First-principles data

Compound  Method  Remark  Theoretical Tauc band gap [eV]
a-As50Se37Te13  r2SCAN with HSE06's shift  a learned potential made the glass; this method failed a lab check: Tauc gap, between like materials  1.099